DFT results

With DFT (r2SCAN), we obtain for a-ZrO2 covered by crystalline Nb3Ti, with 7 interfacial O atoms per nm² (remark: a learned potential made the glass; this method failed its lab check) an effective work function (EWF) of 3.688 eV.

Calculations on Ga(010) on SiC(11−20) (4H structure) with r2SCAN+rVV10 (remark: this method failed its lab check) yield an interfacial cleavage energy of 2.37 J/m² and a W_ad (capped at 2γ_metal) of 2.37 J/m². Measurements on Ga on SiC find a work of adhesion of 0.35 J/m² (1073 K, liquid metal).

Calculations on a film of VB2 on c-BN(001) with r2SCAN with HSE06 band edges (remark: this method failed its lab check) yield an n-SBH of 2.88 eV and a p-SBH of 2.91 eV.

With r2SCAN+rVV10 with HSE06 band edges, we obtain for an orthorhombic Ni2Si(001)/rhombohedral MnTiO3(10-14) Schottky contact (remark: this method failed a lab check: a barrier's change between two metals on one substrate) an n-SBH of 1.30 eV and a p-SBH of 2.05 eV.

Calculations on a-SiO2/largely crystalline HfO2 with a mixed ScO_x–InO_x layer (75% Sc, 25% In) with r2SCAN with HSE06's opening (remark: a learned potential made the glass) yield a calculated slab band gap of 4.730 eV.

With r2SCAN+rVV10 with HSE06 band edges, we obtain for an AlB2-type ThNi2(10-10)/stannite-type Cu2CdSnTe4(001) Schottky contact (remark: this method failed a lab check: a barrier's change between two metals on one substrate) an n-SBH of 0.35 eV and a p-SBH of 0.17 eV.

With r2SCAN+rVV10 with HSE06 band edges, we obtain for a fcc Cu(100)/HfO2(010) (Pbca) Schottky contact (remark: this method failed a lab check: a barrier's change between two metals on one substrate) an n-SBH of 1.81 eV and a p-SBH of 4.20 eV.

Calculations on Pm-3m LaPd3(100) on Fm-3m CaO(100) with r2SCAN+rVV10 (remark: this method failed a lab check: work of separation) yield a work of separation (WoS) of 1.33 J/m².

With r2SCAN+rVV10, we obtain for a TiAl(101)/PdCoO2(01−12) (delafossite type) stack (remark: this method failed its lab check) an interfacial cleavage energy of 3.61 J/m², a W_ad (capped at 2γ_metal) of 3.61 J/m² and a contact angle θ of 40 degrees.

Calculations on B2 ThTe(100)/half-Heusler LiAlSi(110) with r2SCAN+rVV10 (remark: this method failed a lab check: work of separation) yield a work of separation (WoS) of 2.35 J/m².

With r2SCAN+rVV10, we obtain for tetragonal YB4(100)/tetragonal AgInS2(101) a minimum atom–atom distance between film and substrate of 1.84 Å and an interface dipole Δ of -1.23 eV.

Calculations on monoclinic HfS3(001)/rhombohedral GeSb2Te4(0001) with r2SCAN+rVV10 yield a work of separation (WoS) of 0.28 J/m², a minimum atom–atom distance between film and substrate of 3.76 Å and an interface dipole Δ of 0.00 eV.

With r2SCAN+rVV10, we obtain for orthorhombic Fe3Al2Si4(010)/cubic CsPbF3(100) (remark: this method failed a lab check: work of separation) a work of separation (WoS) of 1.51 J/m².

With r2SCAN+rVV10, we obtain for tetragonal MoO2(101)/trigonal CaI2(0001) a minimum atom–atom distance between film and substrate of 3.07 Å and an interface dipole Δ of 0.60 eV.

With r2SCAN+rVV10, we obtain for the cubic AlP(110)/tetragonal ZnSnP2(110) interface (remark: not checked against measurements) a barrier height for holes going from AlP to ZnSnP2 of -0.83 eV and a barrier height for electrons going from ZnSnP2 to AlP of -0.24 eV.

Calculations on Ti2In5 on InAlAs2(001) with DFT (r2SCAN) yield an interface energy E_int of 0.65 J/m².

With a dielectric-dependent hybrid + SOC, we obtain for the KTa0.5Sb0.5O3/Y0.5Bi0.5ScO3 interface, coherently strained to (001)-oriented NdScO3 a barrier height for holes going from KTa0.5Sb0.5O3 to Y0.5Bi0.5ScO3 of -1.113 eV, a calculated bandgap of KTa0.5Sb0.5O3 of 4.753 eV and a calculated bandgap of Y0.5Bi0.5ScO3 of 4.202 eV.

With a dielectric-dependent hybrid + SOC, we obtain for β-Ga2O3/β-Al0.75Ga1.25O3 on β-Ga2O3(010) a barrier height for electrons going from β-Ga2O3 to β-Al0.75Ga1.25O3 of 0.748 eV, a calculated bandgap of β-Ga2O3 of 5.041 eV and a calculated bandgap of β-Al0.75Ga1.25O3 of 5.781 eV.

Calculations on a Tl(0001)/Nb2O5(100) (B-type pentoxide type) stack with r2SCAN+rVV10 (remark: this method failed a lab check: a work of adhesion's change between two substrates) yield an interfacial cleavage energy of 0.52 J/m², a W_ad (capped at 2γ_metal) of 0.52 J/m² and a contact angle θ of 83 degrees.

With r2SCAN+rVV10, we obtain for orthorhombic Mo2C(010)/orthorhombic FeSe2(010) (remark: this method failed a lab check: work of separation) a work of separation (WoS) of 2.62 J/m².

With r2SCAN+rVV10, we obtain for a bilayer with HfNI on top of MoSe2 an interlayer binding energy per unit area of 16.20 meV/Å², an interlayer distance d of 3.721 Å and an interface dipole Δ of -0.085 eV.

Calculations on hexagonal TaB2(0001)/palmierite-type Ba3P2O8(0001) with r2SCAN+rVV10 yield a minimum atom–atom distance between film and substrate of 3.44 Å and an interface dipole Δ of 1.81 eV.

Calculations on tetragonal Zr9S2(110)/cubic perovskite KTaO3(110) with r2SCAN+rVV10 yield a minimum atom–atom distance between film and substrate of 2.07 Å and an interface dipole Δ of -0.35 eV.

With r2SCAN+rVV10 with HSE06 band edges, we obtain for Sb(0001) on LiCl(110) (rock salt structure) an n-SBH of 4.11 eV.

With r2SCAN+rVV10, we obtain for cubic perovskite KTaO3(110)/rhombohedral RbLuSe2(11-20) a work of separation (WoS) of 0.58 J/m², a minimum atom–atom distance between film and substrate of 2.14 Å and an interface dipole Δ of -0.35 eV.

With DFT (r2SCAN), we obtain for a film of Sm on InAs(001) an interface energy E_int of -3.45 J/m².

Calculations on a film of ScNiSi on Ge(111) with r2SCAN with HSE06 band edges (remark: this method failed its lab check) yield an n-SBH of -0.01 eV and a p-SBH of 0.67 eV.

With r2SCAN+rVV10 with HSE06 band edges, we obtain for the hexagonal BN(0001)/trigonal Se(10-10) interface a barrier height for holes going from BN to Se of -1.32 eV and a barrier height for electrons going from Se to BN of 2.62 eV.

With r2SCAN+rVV10, we obtain for cubic LaH2(111)/hexagonal Dy(0001) a work of separation (WoS) of 1.56 J/m², a minimum atom–atom distance between film and substrate of 2.26 Å and a contact potential difference Φ(LaH2) − Φ(Dy) of -0.85 eV.

With r2SCAN+rVV10 with HSE06 band edges, we obtain for the t-HfO2(001)/tetragonal BaTe3(001) interface a barrier height for holes going from HfO2 to BaTe3 of -2.34 eV and a barrier height for electrons going from BaTe3 to HfO2 of 2.59 eV.

Calculations on the rhombohedral BaTiO3(11-20)/tetragonal InGaAs2(100) [zincblende (110)] interface with r2SCAN+rVV10 with HSE06 band edges yield a barrier height for holes going from BaTiO3 to InGaAs2 of -3.90 eV and a barrier height for electrons going from InGaAs2 to BaTiO3 of -0.79 eV.

Calculations on the α-CaF2(111)/orthorhombic CaSO4(001) interface with r2SCAN+rVV10 with HSE06 band edges yield a barrier height for holes going from CaF2 to CaSO4 of -1.73 eV and a barrier height for electrons going from CaSO4 to CaF2 of -0.46 eV.